At the r²SCAN+rVV10 level, YNi$_2$Ge$_2$ (yttrium nickel germanide) (space group P4/nmm) shows a density of states within about 0.4 eV of the Fermi level of 0.514 states/eV per atom.
According to PBEsol, NaCuMnTe2 (space group P3m1) has a net moment of 1.00 μB per atom.
According to r2SCAN, HfZrCdC (hafnium zirconium cadmium carbide) (space group Amm2) (1 + 1 superlattice) has an energy of formation of -0.70 eV per atom.
At the PBEsol level, a sheet of HfSSe (two layers, parallel, Se over S) (remark: doubtful) shows an ionization potential of 5.93 eV.